First-principles data

With r2SCAN+rVV10 with HSE06 band edges, we obtain for the LaMg2(111)/InSe(0001) [P-6m2] interface (remark: this method failed a lab check: a barrier's change between two metals on one substrate) an electron barrier height of 0.56 eV and a hole barrier height of 0.55 eV.
Calculations on amorphous Si0.9Al0.1O1.95 on Si with r2SCAN with hybrid band edges (remark: a learned potential made the glass; this method failed its lab check) yield a conduction band offset ΔE_c (positive if lower in Si) of 3.134 eV and a valence band offset ΔE_v (positive if lower in Si0.9Al0.1O1.95) of 5.068 eV.
With r2SCAN+rVV10, we obtain for an AlTi4N3(0001)/CoGa(111) junction a separation work of 5.02 J m-2, a minimum interfacial distance of 2.11 Å and a Φ(AlTi4N3) − Φ(CoGa) of 0.35 eV.
Calculations on Fm-3m KCl(110) on Fddd RuAl2(111) with r2SCAN+rVV10 with HSE06 band edges yield a valence band offset ΔE_v (positive if lower in RuAl2) of -5.26 eV and a conduction band offset ΔE_c (positive if lower in RuAl2) of 0.74 eV.
With HSE06+SOC, we obtain for the Al0.5Ga0.5As0.6875Sb0.3125/Al0.4375Ga0.5625As0.4375Sb0.5625 heterojunction grown on InP(001) a conduction band offset ΔE_c (positive if lower in Al0.5Ga0.5As0.6875Sb0.3125) of 0.120 eV, a valence band offset ΔE_v (positive if lower in Al0.4375Ga0.5625As0.4375Sb0.5625) of -0.169 eV, a calculated bandgap of Al0.5Ga0.5As0.6875Sb0.3125 of 1.333 eV and a calculated bandgap of Al0.4375Ga0.5625As0.4375Sb0.5625 of 1.284 eV.
With r2SCAN with HSE06 band edges, we obtain for AlN(10-10) covered by MoN (remark: this method failed its lab check) an electron barrier height of 3.21 eV and a hole barrier height of 2.39 eV.
Calculations on single-layer MoSe2 supported on 1T-TaS2 with r2SCAN+rVV10 with HSE06 band edges (remark: this method failed a lab check: a barrier's change between two contacts, against spectra) yield an electron barrier height of 1.232 eV and a hole barrier height of 0.573 eV.
Calculations on I4/mmm KAgO(110) on Cmcm La3TaO7(110) with r2SCAN+rVV10 yield a separation work of 0.86 J m-2, a minimum interfacial distance of 2.42 Å and a dipole potential step across the interface of -0.72 eV.
With r2SCAN+rVV10 with HSE06 band edges, we obtain for an AlInN2(100) [wurtzite (11-20)]/LuVO4(110) heterostructure a valence band offset ΔE_v (positive if lower in LuVO4) of 2.74 eV and a conduction band offset ΔE_c (positive if lower in LuVO4) of 0.84 eV.
Calculations on a BaMoO3(100)/KAs(001) junction with r2SCAN+rVV10 yield a minimum interfacial distance of 2.56 Å and a dipole potential step across the interface of 2.43 eV.
With r2SCAN+rVV10 with HSE06 band edges, we obtain for a Li2O(111)/NdBO3(011) heterostructure (remark: 4f levels left out) a valence band offset ΔE_v (positive if lower in NdBO3) of 0.15 eV and a conduction band offset ΔE_c (positive if lower in NdBO3) of 0.39 eV.
Calculations on the PbHfxTi1−xO3 (x = 0.25)/KTaxNb1−xO3 (x = 0.75) heterojunction grown on BaHf0.5Ti0.5O3(001) with a dielectric-dependent hybrid+SOC (remark: this method failed a lab check: barrier for electrons) yield a conduction band offset ΔE_c (positive if lower in PbHf0.25Ti0.75O3) of -0.027 eV.
With r2SCAN+rVV10, we obtain for a Ni3Sn4(001)/SrAs(10-10) junction (remark: this method failed a lab check: work of separation) a separation work of 1.31 J m-2.
With r2SCAN+rVV10, we obtain for I41/a SrZnF4(001) on Pnma MoO3(100) a separation work of 0.54 J m-2, a minimum interfacial distance of 2.69 Å and a dipole potential step across the interface of 0.27 eV.
With r2SCAN with HSE06 band edges, we obtain for c-BN(110) covered by TiNi (remark: this method failed its lab check) an electron barrier height of 3.18 eV and a hole barrier height of 2.60 eV.
With r²SCAN, we obtain for BeTe(110) covered by Ca an interfacial energy per unit area (γ_int) of -3.48 J m-2.